Relaxed structures from a DFT study of As on In's site in InP (F-43m)

They can include metastable forms and reference structures, such as a clean host or a free molecule. Learned potentials proposed many of the starting structures, and made any amorphous part.

A periodic cell (AsIn107P108), relaxed in HSE06:
216
Lattice="0 0 17.7201 0 17.7203 0 -17.7203 0 0" pbc="T T T"
In -11.816 0.008 0.006
In -5.907 0.001 0.001
In -0.003 0.002 0.002
In -14.769 2.956 0.002
In -8.859 2.954 0.001
In -2.954 2.955 0.001
In -11.814 5.908 0.001
In -5.908 5.909 0
In -0.001 5.907 0.001
In -14.768 8.861 0.001
In -2.955 8.862 0
In -0.001 11.813 0.001
In -14.774 14.77 0.006
In -2.955 14.767 0.001
P -16.244 1.477 1.477
P -10.335 1.482 1.481
P -4.43 1.477 1.478
P -13.29 4.431 1.478
P -7.383 4.432 1.477
P -1.476 4.43 1.478
P -16.244 7.383 1.477
P -10.337 7.386 1.475
P -4.431 7.385 1.477
P -13.291 10.34 1.474
P -7.386 10.339 1.474
P -1.478 10.336 1.477
P -16.248 13.289 1.481
P -10.341 13.295 1.471
P -4.433 13.291 1.475
P -13.291 16.244 1.477
P -7.385 16.244 1.475
P -1.478 16.243 1.478
In -8.863 11.817 2.949
In -14.768 0.001 2.955
In -8.859 0.001 2.953
In -2.953 0.001 2.955
In -11.813 2.956 2.957
In -5.907 2.954 2.954
In 0 2.954 2.955
In -14.768 5.907 2.955
In -8.86 5.909 2.952
In -2.954 5.907 2.953
In -11.815 8.861 2.952
In -5.908 8.862 2.952
In -0.001 8.86 2.953
In -14.768 11.813 2.953
In -2.955 11.814 2.952
In -11.814 14.768 2.955
In -5.907 14.768 2.953
In -0.003 14.766 2.957
P -13.291 1.477 4.431
P -7.382 1.477 4.431
P -1.476 1.476 4.432
P -16.243 4.429 4.432
P -10.336 4.433 4.431
P -4.429 4.43 4.431
P -13.29 7.383 4.431
P -7.383 7.384 4.429
P -1.476 7.383 4.431
P -16.244 10.336 4.43
P -10.337 10.339 4.428
P -4.431 10.337 4.429
P -13.291 13.29 4.43
P -7.385 13.291 4.428
P -1.479 13.289 4.431
P -16.244 16.244 4.431
P -10.336 16.245 4.43
P -4.429 16.243 4.431
In -11.813 0 5.906
In -5.905 0.001 5.907
In 0.002 0 5.91
In -14.767 2.952 5.91
In -8.859 2.955 5.906
In -2.953 2.953 5.908
In -11.814 5.905 5.908
In -5.906 5.907 5.906
In 0 5.906 5.908
In -14.768 8.859 5.907
In -8.86 8.861 5.904
In -2.954 8.86 5.906
In -11.814 11.813 5.906
In -5.908 11.814 5.904
In -0.001 11.813 5.906
In -14.767 14.767 5.906
In -8.859 14.767 5.906
In -2.952 14.767 5.908
P -16.24 1.474 7.388
P -10.337 1.477 7.383
P -4.428 1.476 7.385
P -13.289 4.427 7.387
P -7.382 4.43 7.384
P -1.475 4.428 7.385
P -16.243 7.381 7.385
P -10.336 7.382 7.381
P -4.429 7.383 7.384
P -13.29 10.335 7.382
P -7.383 10.336 7.382
P -1.476 10.336 7.384
P -16.244 13.29 7.383
P -10.336 13.289 7.382
P -4.429 13.289 7.381
P -13.29 16.243 7.383
P -7.382 16.243 7.383
P -1.473 16.242 7.387
In -8.858 0.002 8.857
In -2.95 0 8.862
In -11.813 2.949 8.865
In -17.718 2.951 8.862
In -5.905 2.953 8.86
In -14.767 5.904 8.862
In -8.859 5.907 8.859
In -2.953 5.906 8.86
In -11.813 8.856 8.857
In -5.907 8.86 8.859
In 0 8.858 8.86
In -14.769 11.811 8.857
In -8.859 11.813 8.859
In -2.954 11.813 8.859
In -17.716 14.767 8.865
In -11.813 14.766 8.856
In -5.903 14.766 8.857
In -14.764 17.717 8.865
P -13.284 1.466 10.348
P -7.383 1.477 10.336
P -1.472 1.474 10.34
P -16.24 4.426 10.34
P -10.337 4.431 10.336
P -4.428 4.429 10.337
P -13.291 7.383 10.336
P -7.382 7.383 10.336
P -1.476 7.381 10.337
P -16.244 10.336 10.336
P -10.335 10.332 10.331
P -4.43 10.336 10.336
P -13.288 13.288 10.332
P -7.379 13.289 10.332
P -1.477 13.29 10.336
P -16.233 16.238 10.347
P -10.334 16.241 10.332
P -4.43 16.244 10.336
In -5.906 0.001 11.813
In -14.764 2.948 11.817
In -8.858 2.956 11.812
In -2.95 2.952 11.814
In -11.813 5.907 11.813
In -5.905 5.907 11.813
In 0.002 5.904 11.814
In -14.768 8.859 11.813
In -8.859 8.861 11.812
In -2.953 8.859 11.813
In -11.815 11.807 11.805
In -5.907 11.813 11.812
In -0.003 11.811 11.812
In -14.757 14.751 11.823
In -8.854 14.769 11.806
In -2.954 14.767 11.813
In -17.715 17.717 11.817
In -11.799 17.71 11.824
P -16.233 1.466 13.296
P -10.334 1.481 13.292
P -4.43 1.477 13.29
P -13.29 4.431 13.29
P -7.382 4.431 13.29
P -1.473 4.427 13.291
P -16.244 7.383 13.29
P -10.336 7.384 13.289
P -4.429 7.382 13.29
P -13.291 10.336 13.29
P -7.385 10.339 13.29
P -1.478 10.336 13.29
P -16.249 13.288 13.292
P -10.345 13.297 13.271
P -4.431 13.29 13.289
P -13.261 16.213 13.32
P -7.384 16.244 13.29
P -1.477 16.243 13.29
In -8.854 0.007 14.765
In -2.954 0 14.767
In -17.715 2.949 14.767
In -11.813 2.958 14.768
In -5.903 2.956 14.768
In -14.767 5.907 14.767
In -8.86 5.908 14.766
In -2.952 5.905 14.767
In -11.814 8.859 14.766
In -5.907 8.861 14.765
In -0.003 8.857 14.767
In -14.774 11.808 14.764
In -8.869 11.822 14.759
In -2.955 11.813 14.766
As -11.806 14.759 14.775
In -5.906 14.768 14.766
In -0.004 14.766 14.768
In -14.757 17.71 14.782
P -13.288 1.481 16.246
P -7.379 1.481 16.245
P -1.477 1.477 16.243
P -16.244 4.431 16.243
P -10.336 4.432 16.245
P -4.429 4.433 16.245
P -13.291 7.384 16.244
P -7.385 7.386 16.243
P -1.479 7.383 16.245
P -16.248 10.333 16.245
P -10.341 10.343 16.239
P -4.433 10.339 16.243
P -13.309 13.299 16.235
P -7.39 13.295 16.239
P -1.478 13.289 16.245
P -16.249 16.242 16.246
P -4.431 16.245 16.244
P -10.345 16.263 16.236
In -8.863 8.865 17.717
In -11.82 11.823 17.711
In -5.912 11.817 17.717
In -8.869 14.774 17.712

A periodic cell (AsIn107P108, charge +1, net moment 1 μB), relaxed in HSE06:
216
Lattice="0 0 17.7201 0 17.7203 0 -17.7203 0 0" pbc="T T T"
In -8.858 2.954 0
In -2.95 2.952 0.003
In -11.812 5.908 0
In -5.907 5.904 0
In -14.769 8.86 0.002
In -8.862 8.859 0
In -11.814 11.815 0.002
In -0.032 11.813 -0.001
In -2.948 14.731 0.005
In -14.767 14.799 -0.001
In -17.684 17.715 0.005
In -5.905 17.717 0.003
P -16.243 1.489 1.478
P -10.337 1.477 1.478
P -4.409 1.456 1.48
P -13.289 4.43 1.478
P -7.378 4.424 1.48
P -1.478 4.433 1.476
P -16.243 7.381 1.476
P -10.341 7.388 1.479
P -4.431 7.383 1.478
P -7.384 10.336 1.478
P -1.476 10.326 1.477
P -13.308 10.355 1.478
P -16.294 13.341 1.517
P -10.335 13.289 1.476
P -4.443 13.29 1.478
P -13.279 16.243 1.477
P -7.386 16.245 1.476
P -1.417 16.184 1.536
In -14.766 0.001 2.922
In -2.955 11.813 2.922
In -8.861 0.002 2.953
In -11.82 2.947 2.953
In -5.898 2.944 2.954
In 0 2.969 2.954
In -14.765 5.907 2.953
In -8.86 5.906 2.954
In -2.955 5.907 2.953
In 0 8.846 2.953
In -11.821 8.868 2.954
In -5.901 8.866 2.953
In -14.772 11.818 2.982
In -8.861 11.811 2.953
As -17.718 14.765 2.956
In -11.8 14.767 2.953
In -5.922 14.767 2.954
In -2.948 17.715 2.99
P -13.306 1.461 4.429
P -7.384 1.477 4.429
P -1.476 1.489 4.43
P -16.242 4.433 4.431
P -10.341 4.426 4.428
P -4.431 4.431 4.429
P -13.29 7.384 4.429
P -7.38 7.388 4.428
P -1.478 7.381 4.431
P -16.245 10.328 4.428
P -10.337 10.337 4.429
P -4.414 10.352 4.429
P -13.282 13.292 4.428
P -7.387 13.289 4.431
P -1.437 13.341 4.38
P -16.294 16.204 4.379
P -10.335 16.245 4.431
P -4.443 16.243 4.43
In -5.916 0.007 5.914
In -0.032 0.001 5.907
In -14.769 2.954 5.905
In -8.862 2.955 5.907
In -2.961 2.963 5.914
In -11.813 5.906 5.907
In -5.908 5.908 5.907
In 0 5.907 5.909
In -14.761 8.854 5.913
In -8.859 8.859 5.907
In -2.952 8.86 5.905
In -17.692 11.818 5.902
In -11.807 11.808 5.913
In -5.907 11.815 5.905
In -14.772 14.739 5.902
In -8.861 14.767 5.909
In -2.955 14.798 5.907
In -11.814 17.719 5.905
P -16.244 1.461 7.368
P -10.339 1.474 7.382
P -4.431 1.478 7.385
P -13.292 4.428 7.381
P -7.384 4.43 7.383
P -1.475 4.43 7.384
P -16.245 7.384 7.383
P -10.337 7.383 7.382
P -4.428 7.386 7.381
P -13.29 10.336 7.384
P -7.381 10.339 7.381
P -1.475 10.355 7.365
P -16.245 13.292 7.392
P -10.337 13.291 7.383
P -4.414 13.291 7.368
P -13.308 16.242 7.365
P -7.384 16.242 7.384
P -1.476 16.243 7.394
In -8.862 0 8.862
In -2.96 0.007 8.868
In 0 2.947 8.854
In -11.814 2.953 8.86
In -5.909 2.956 8.863
In -14.767 5.906 8.861
In -8.86 5.907 8.861
In -2.953 5.908 8.862
In -11.811 8.858 8.862
In -5.907 8.86 8.86
In 0.001 8.868 8.853
In -14.761 11.808 8.866
In -8.859 11.814 8.861
In -2.952 11.815 8.86
In -11.821 14.766 8.853
In -5.901 14.767 8.854
In 0 14.767 8.874
In -14.769 17.718 8.86
P -13.292 1.474 10.334
P -7.384 1.475 10.338
P -1.476 1.477 10.337
P -16.246 4.426 10.332
P -10.337 4.429 10.336
P -4.429 4.43 10.338
P -13.291 7.383 10.337
P -7.383 7.384 10.336
P -1.474 7.388 10.332
P -16.245 10.337 10.336
P -10.337 10.338 10.337
P -4.428 10.339 10.334
P -13.29 13.291 10.336
P -7.38 13.292 10.332
P -1.478 13.289 10.339
P -16.243 16.245 10.339
P -10.341 16.241 10.332
P -4.431 16.243 10.337
In -11.812 0 11.812
In -5.907 0 11.816
In 0 0.002 11.813
In -14.767 2.955 11.812
In -8.86 2.954 11.814
In -2.953 2.954 11.816
In -11.813 5.907 11.813
In -5.907 5.906 11.814
In 0 5.906 11.814
In -14.767 8.859 11.814
In -8.86 8.859 11.813
In -2.953 8.859 11.812
In -11.813 11.814 11.814
In -5.908 11.813 11.812
In 0 11.811 11.813
In -14.765 14.767 11.813
In -8.86 14.766 11.814
In -2.955 14.767 11.813
P -16.245 1.477 13.29
P -10.336 1.475 13.29
P -4.427 1.473 13.294
P -13.291 4.43 13.29
P -7.382 4.429 13.291
P -1.474 4.424 13.296
P -16.246 7.388 13.294
P -10.337 7.384 13.291
P -4.429 7.382 13.29
P -13.292 10.339 13.292
P -7.384 10.337 13.29
P -1.475 10.336 13.29
P -16.242 13.289 13.287
P -10.341 13.292 13.294
P -4.431 13.291 13.29
P -13.289 16.242 13.29
P -7.378 16.241 13.296
P -1.478 16.245 13.287
In -14.759 0.008 14.757
In -8.858 0 14.766
In 0.001 2.945 14.776
In -11.81 2.956 14.764
In -5.906 2.953 14.768
In -14.767 5.909 14.765
In -8.86 5.906 14.766
In -2.953 5.904 14.766
In -11.814 8.86 14.767
In -5.909 8.857 14.764
In 0 8.866 14.773
In -14.769 11.815 14.767
In -8.862 11.813 14.765
In -2.961 11.806 14.757
In -11.82 14.767 14.773
In -5.898 14.766 14.776
In 0 14.767 14.751
In -2.95 17.717 14.768
P -13.289 1.478 16.242
P -7.379 1.473 16.247
P -16.245 4.431 16.243
P -10.336 4.43 16.245
P -4.427 4.426 16.247
P -13.292 7.386 16.246
P -7.384 7.382 16.245
P -1.476 7.383 16.243
P -10.339 10.339 16.246
P -4.431 10.336 16.242
P -7.384 13.291 16.243
P -1.476 13.29 16.231
P -16.243 16.243 16.231
P -10.337 16.243 16.243
P -1.473 1.456 16.264
P -16.244 10.353 16.259
P -13.306 13.291 16.259
P -4.409 16.24 16.264
In -11.805 0.007 17.713
In -14.759 2.963 17.712
In 0 5.907 17.718
In -2.96 8.852 17.713
In -5.916 11.806 17.713
In -8.861 14.767 17.718

A periodic cell (AsIn107P108, charge +2), relaxed in HSE06:
216
Lattice="0 0 17.7201 0 17.7203 0 -17.7203 0 0" pbc="T T T"
In -17.659 -0.001 0.001
In -8.858 2.956 0
In -2.95 2.954 0.003
In -11.812 5.91 0
In -5.91 5.904 0
In -14.772 8.86 0.004
In -8.864 8.858 0
In -11.814 11.818 0.004
In -0.064 11.816 0.002
In -2.952 14.705 0.001
In -14.77 14.83 0.002
In -5.908 17.717 0.003
P -4.397 1.443 1.478
P -16.245 1.499 1.477
P -10.337 1.478 1.479
P -13.29 4.43 1.479
P -7.375 4.422 1.481
P -1.479 4.436 1.474
P -16.242 7.378 1.475
P -10.346 7.393 1.481
P -4.431 7.383 1.479
P -7.384 10.336 1.479
P -1.476 10.315 1.477
P -13.325 10.371 1.48
P -10.332 13.288 1.475
P -4.452 13.292 1.477
P -13.268 16.243 1.477
P -7.389 16.246 1.474
P -16.35 13.396 1.584
P -1.372 16.139 1.582
In -2.951 11.816 2.89
In -14.77 17.718 2.89
In -8.861 0.004 2.953
In -2.952 -0.001 3.015
In -11.828 2.939 2.952
In -5.893 2.94 2.955
In -0.001 2.981 2.953
In -14.763 5.907 2.953
In -8.861 5.907 2.954
In -2.958 5.907 2.953
In 0 8.833 2.954
In -11.828 8.874 2.956
In -5.893 8.875 2.952
In -14.769 11.815 3.017
In -8.86 11.81 2.953
In -11.786 14.767 2.954
In -5.935 14.767 2.953
As -0.001 14.767 2.953
P -1.369 13.396 4.324
P -16.349 16.136 4.324
P -13.325 1.442 4.427
P -7.384 1.478 4.427
P -1.477 1.499 4.429
P -16.242 4.435 4.432
P -10.346 4.421 4.425
P -4.431 4.431 4.427
P -13.289 7.382 4.428
P -7.374 7.393 4.425
P -1.479 7.378 4.432
P -16.243 10.314 4.43
P -10.336 10.335 4.428
P -4.395 10.372 4.427
P -13.267 13.29 4.43
P -7.388 13.288 4.432
P -10.332 16.245 4.432
P -4.452 16.244 4.429
In -5.924 0.014 5.92
In -14.772 2.953 5.902
In -8.864 2.956 5.906
In -2.968 2.97 5.92
In -11.811 5.903 5.907
In -5.909 5.91 5.906
In 0 5.907 5.91
In -14.752 8.842 5.922
In -8.856 8.858 5.907
In -2.949 8.86 5.902
In -17.657 11.815 5.905
In -11.796 11.799 5.922
In -5.906 11.818 5.902
In -14.769 14.703 5.905
In -8.86 14.767 5.91
In -2.951 14.83 5.904
In -11.814 17.716 5.902
In -0.064 17.718 5.904
P -16.247 1.441 7.348
P -1.474 10.371 7.349
P -4.395 13.293 7.349
P -13.325 16.241 7.349
P -10.343 1.472 7.378
P -4.433 1.479 7.385
P -13.295 4.424 7.379
P -7.385 4.431 7.381
P -1.475 4.43 7.384
P -16.246 7.382 7.385
P -10.336 7.382 7.381
P -4.425 7.389 7.378
P -13.287 10.334 7.387
P -7.378 10.341 7.379
P -16.243 13.29 7.406
P -10.336 13.292 7.385
P -7.384 16.241 7.384
P -1.476 16.243 7.406
In -0.002 2.939 8.845
In -17.718 8.874 8.846
In -11.828 14.764 8.846
In -5.893 14.768 8.845
In -8.864 0 8.862
In -2.968 0.014 8.876
In -11.814 2.953 8.859
In -5.912 2.959 8.865
In -14.767 5.903 8.863
In -8.86 5.907 8.861
In -2.953 5.91 8.862
In -11.808 8.854 8.866
In -5.906 8.861 8.859
In -14.752 11.799 8.878
In -8.856 11.813 8.863
In -2.949 11.818 8.86
In 0 14.767 8.887
In -14.772 17.716 8.86
P -13.295 1.472 10.331
P -7.385 1.475 10.337
P -1.475 1.478 10.337
P -16.249 4.421 10.327
P -10.338 4.429 10.335
P -4.428 4.431 10.337
P -13.292 7.382 10.338
P -7.382 7.385 10.335
P -1.472 7.393 10.327
P -16.246 10.335 10.338
P -10.336 10.339 10.338
P -4.425 10.342 10.331
P -13.289 13.292 10.338
P -7.374 13.295 10.327
P -1.479 13.288 10.342
P -16.242 16.245 10.342
P -10.346 16.239 10.327
P -4.431 16.242 10.337
In -11.812 0 11.81
In -5.91 0 11.816
In 0 0.004 11.813
In -14.767 2.956 11.81
In -8.861 2.955 11.813
In -2.953 2.956 11.816
In -11.812 5.907 11.813
In -5.908 5.907 11.813
In 0.001 5.907 11.813
In -14.767 8.858 11.817
In -8.86 8.859 11.813
In -2.953 8.858 11.81
In -11.811 11.813 11.817
In -5.909 11.814 11.81
In 0 11.81 11.813
In -14.763 14.767 11.813
In -8.861 14.766 11.813
In -2.958 14.767 11.813
P -16.246 1.478 13.289
P -10.336 1.475 13.289
P -4.426 1.473 13.294
P -13.293 4.431 13.289
P -7.383 4.429 13.291
P -1.472 4.422 13.299
P -16.249 7.393 13.299
P -10.338 7.385 13.291
P -4.428 7.383 13.289
P -13.295 10.341 13.296
P -7.385 10.339 13.289
P -1.475 10.336 13.29
P -16.242 13.288 13.285
P -10.346 13.295 13.299
P -4.431 13.293 13.289
P -13.29 16.241 13.29
P -7.375 16.239 13.298
P -1.479 16.246 13.284
In -14.753 0.014 14.75
In -2.968 11.8 14.75
In -0.001 14.767 14.739
In -8.858 0 14.764
In 0.002 2.94 14.78
In -11.809 2.959 14.761
In -5.907 2.953 14.767
In -14.767 5.91 14.764
In -8.861 5.907 14.765
In -2.953 5.904 14.764
In -11.814 8.861 14.767
In -5.912 8.855 14.761
In -0.002 8.875 14.781
In -14.772 11.818 14.767
In -8.864 11.814 14.764
In -11.828 14.768 14.781
In -5.893 14.765 14.78
In -2.95 17.717 14.766
P -13.288 1.479 16.241
P -7.379 1.473 16.247
P -16.246 4.431 16.242
P -10.336 4.431 16.245
P -4.426 4.426 16.247
P -13.295 7.389 16.248
P -7.385 7.383 16.245
P -1.475 7.383 16.242
P -10.343 10.342 16.248
P -4.433 10.335 16.241
P -7.384 13.293 16.242
P -1.477 13.292 16.221
P -16.245 16.244 16.221
P -10.337 16.242 16.242
P -1.475 1.443 16.277
P -16.247 10.372 16.278
P -13.325 13.293 16.278
P -4.397 16.242 16.277
In -11.797 0.014 17.706
In -14.753 2.97 17.706
In 0 5.907 17.716
In -2.968 8.844 17.706
In -5.924 11.8 17.706
In -8.861 14.767 17.716

A periodic cell (AsIn107P108, charge +1, net moment 1 μB), relaxed in HSE06:
216
Lattice="0 0 17.7201 0 17.7203 0 -17.7203 0 0" pbc="T T T"
In -8.858 2.954 0
In -2.95 2.952 0.003
In -11.812 5.908 0
In -5.907 5.904 0
In -14.769 8.86 0.002
In -8.862 8.859 0
In -11.814 11.815 0.002
In -0.032 11.813 -0.001
In -2.948 14.731 0.005
In -14.767 14.799 -0.001
In -17.685 17.715 0.005
In -5.905 17.717 0.003
P -16.243 1.489 1.477
P -10.337 1.477 1.477
P -4.409 1.456 1.48
P -13.29 4.431 1.478
P -7.378 4.425 1.479
P -1.478 4.433 1.475
P -16.243 7.381 1.475
P -10.341 7.388 1.479
P -4.431 7.383 1.477
P -7.384 10.336 1.478
P -1.476 10.326 1.477
P -13.308 10.355 1.478
P -16.294 13.341 1.517
P -10.335 13.289 1.475
P -4.443 13.29 1.477
P -13.28 16.243 1.477
P -7.387 16.245 1.475
P -1.417 16.184 1.536
In -14.767 0.001 2.921
In -2.955 11.813 2.921
In -8.861 0.002 2.953
In -11.82 2.947 2.953
In -5.898 2.945 2.954
In 0 2.969 2.953
In -14.765 5.907 2.953
In -8.86 5.906 2.954
In -2.956 5.907 2.953
In 0 8.846 2.953
In -11.821 8.868 2.954
In -5.901 8.866 2.953
In -14.772 11.818 2.981
In -8.861 11.812 2.953
As -17.718 14.764 2.956
In -11.8 14.767 2.953
In -5.922 14.767 2.953
In -2.948 17.715 2.989
P -13.306 1.461 4.429
P -7.384 1.477 4.429
P -1.476 1.489 4.43
P -16.242 4.433 4.431
P -10.341 4.426 4.428
P -4.431 4.431 4.429
P -13.29 7.384 4.429
P -7.38 7.388 4.428
P -1.478 7.381 4.431
P -16.245 10.328 4.428
P -10.338 10.337 4.429
P -4.414 10.353 4.429
P -13.282 13.292 4.428
P -7.387 13.289 4.431
P -1.437 13.341 4.38
P -16.294 16.203 4.38
P -10.335 16.245 4.431
P -4.443 16.243 4.43
In -11.814 -0.002 5.905
In -5.916 0.008 5.914
In -0.032 0.001 5.907
In -14.769 2.954 5.905
In -8.862 2.955 5.907
In -2.961 2.963 5.914
In -11.813 5.906 5.906
In -5.908 5.909 5.907
In 0 5.907 5.909
In -14.761 8.854 5.912
In -8.859 8.859 5.906
In -2.952 8.86 5.905
In -17.692 11.818 5.902
In -11.807 11.808 5.912
In -5.907 11.815 5.905
In -14.772 14.739 5.902
In -8.861 14.767 5.909
In -2.955 14.799 5.907
P -16.245 1.461 7.367
P -10.339 1.475 7.381
P -4.432 1.478 7.384
P -13.292 4.428 7.381
P -7.384 4.431 7.382
P -1.476 4.431 7.384
P -16.245 7.384 7.383
P -10.337 7.383 7.382
P -4.428 7.386 7.381
P -13.29 10.336 7.384
P -7.381 10.339 7.381
P -1.476 10.355 7.365
P -16.245 13.292 7.392
P -10.338 13.291 7.383
P -4.414 13.291 7.367
P -13.308 16.242 7.365
P -7.384 16.242 7.384
P -1.477 16.243 7.394
In -14.769 -0.002 8.86
In -8.862 0 8.861
In -2.961 0.007 8.868
In 0 2.947 8.854
In -11.814 2.953 8.86
In -5.91 2.956 8.863
In -14.767 5.906 8.861
In -8.86 5.907 8.861
In -2.953 5.908 8.861
In -11.811 8.858 8.862
In -5.907 8.86 8.86
In 0.001 8.868 8.852
In -14.761 11.808 8.866
In -8.859 11.814 8.861
In -2.952 11.815 8.86
In -11.821 14.766 8.852
In -5.901 14.767 8.854
In 0 14.767 8.874
P -13.292 1.474 10.334
P -7.384 1.475 10.338
P -1.476 1.477 10.337
P -16.246 4.426 10.332
P -10.337 4.429 10.336
P -4.429 4.43 10.338
P -13.291 7.383 10.337
P -7.383 7.384 10.336
P -1.474 7.388 10.332
P -16.245 10.337 10.336
P -10.337 10.338 10.337
P -4.428 10.339 10.334
P -13.29 13.291 10.336
P -7.38 13.292 10.332
P -1.478 13.289 10.339
P -16.243 16.245 10.339
P -10.341 16.241 10.332
P -4.431 16.243 10.337
In -11.812 0 11.812
In -5.907 0 11.816
In 0 0.002 11.813
In -14.767 2.955 11.811
In -8.86 2.954 11.813
In -2.953 2.954 11.816
In -11.813 5.907 11.813
In -5.907 5.907 11.813
In 0 5.906 11.814
In -14.767 8.859 11.814
In -8.86 8.86 11.813
In -2.953 8.859 11.812
In -11.813 11.814 11.814
In -5.908 11.814 11.811
In 0 11.811 11.813
In -14.765 14.767 11.813
In -8.86 14.767 11.814
In -2.956 14.767 11.813
P -16.245 1.477 13.289
P -10.336 1.475 13.29
P -4.427 1.474 13.294
P -13.291 4.431 13.289
P -7.382 4.429 13.291
P -1.474 4.424 13.296
P -16.246 7.388 13.294
P -10.337 7.384 13.291
P -4.429 7.382 13.29
P -13.292 10.339 13.292
P -7.384 10.338 13.289
P -1.476 10.336 13.289
P -16.242 13.289 13.287
P -10.341 13.292 13.294
P -4.431 13.292 13.289
P -13.29 16.242 13.289
P -7.378 16.241 13.295
P -1.478 16.245 13.287
In -14.76 0.008 14.757
In -8.858 0 14.766
In 0.001 2.945 14.775
In -11.811 2.956 14.764
In -5.906 2.953 14.767
In -14.767 5.909 14.765
In -8.86 5.907 14.766
In -2.953 5.904 14.766
In -11.814 8.86 14.767
In -5.91 8.857 14.764
In 0 8.866 14.773
In -14.769 11.815 14.766
In -8.862 11.814 14.765
In -2.961 11.806 14.757
In -11.82 14.767 14.773
In -5.898 14.766 14.775
In 0 14.767 14.751
In -2.95 17.717 14.768
P -13.289 1.478 16.242
P -7.38 1.474 16.246
P -16.245 4.431 16.243
P -10.336 4.43 16.245
P -4.427 4.426 16.246
P -13.292 7.386 16.245
P -7.384 7.382 16.245
P -1.476 7.383 16.243
P -10.339 10.339 16.245
P -4.432 10.336 16.242
P -7.384 13.292 16.243
P -1.476 13.29 16.231
P -16.243 16.243 16.231
P -10.337 16.243 16.243
P -1.473 1.456 16.264
P -16.245 10.353 16.259
P -13.306 13.291 16.259
P -4.409 16.24 16.264
In -11.805 0.007 17.713
In -14.76 2.963 17.712
In 0 5.907 17.718
In -2.961 8.852 17.713
In -5.916 11.806 17.712
In -8.861 14.767 17.718
